{"compound": "rhombohedral Bi", "space_group": "R-3m", "system": "(0001) surface, 7.8 Å thick film", "method": "DFT-LDA", "remark": "doubtful: it includes the strain energy of another functional's geometry", "surface energy γ [J/m²]": 0.31, "experiment": "Bi (phase not stated): mean surface energy = 0.55 J/m² (523 K)"}
{"compound": "O3 Sc2", "space_group": "R-3c", "system": "(0001) surface, 7.2 Å thick film", "method": "DFT (PBE)", "surface energy γ [J/m²]": 1.12}
{"compound": "ordered Cd0.5Zn0.5O", "space_group": "R3m", "system": "(11-20) surface, 8.3 Å thick film", "method": "DFT-LDA", "surface energy γ [J/m²]": 0.91}
{"compound": "Al4 Cu1 Ru1", "space_group": "I422", "system": "(100) surface, 5.9 Å thick film", "method": "DFT (PBEsol)", "surface energy γ [J/m²]": 1.88}
{"compound": "Ni1 Si1", "space_group": "Pmmn", "system": "(001) surface, 14.0 Å thick film", "method": "PET-OMat-S (machine-learned potential)", "surface energy γ [J/m²]": 1.90}
{"compound": "WC-type VN", "space_group": "P-6m2", "system": "(11-20) surface, 8.1 Å film", "method": "MACE-MPA-0 (machine-learned potential)", "surface energy γ [J/m²]": 2.12}
{"compound": "Sr2HfO4", "space_group": "Pbam", "system": "(010) surface, 5.2 Å film", "method": "DFT (PBE)", "surface energy γ [J/m²]": 1.12}
{"compound": "InGaAlAs3", "space_group": "Imm2", "system": "(010) surface, 6.2 Å film", "method": "PET-OMat-S (machine-learned potential)", "surface energy γ [J/m²]": 0.59}
{"compound": "ordered AgCl0.5Br0.5", "space_group": "R-3m", "system": "(11-20) surface, 6.1 Å thick film", "method": "DFT (PBE)", "surface energy γ [J/m²]": 0.28}
{"compound": "C1 Hf1", "space_group": "P6_3mc", "system": "(11-20) surface, 9.4 Å thick film", "method": "DFT (PBEsol)", "surface energy γ [J/m²]": 2.15, "experiment": "C1 Hf1 (phase not stated): mean surface energy = 2.13 J/m² (1723 K, multiphase equilibrium)"}
{"compound": "MnP-type NiGe", "system": "(100) surface, 5.4 Å thick film", "method": "r2SCAN meta-GGA", "remark": "doubtful: it includes the strain energy of another functional's geometry", "surface energy γ [J/m²]": 1.76}
{"compound": "ordered CdS0.2Se0.8", "space_group": "Imm2", "system": "(100) surface, 8.7 Å thick film", "method": "PBE+D3(BJ)", "remark": "doubtful: it includes the strain energy of another functional's geometry", "surface energy γ [J/m²]": 0.52}